DFT results

Calculations on Al1 Fe1 Mn1 Mo1 V1 (R3m) with r2SCAN yield a 3d orbital population per Fe atom (occupied states) of 6.7, a centre of gravity of the occupied Fe 3d states with respect to the Fermi energy of -2.97 eV, a 3p orbital population per Al atom (occupied states) of 2.7 and a centre of gravity of the occupied Al 3p states with respect to the Fermi energy of -3.38 eV.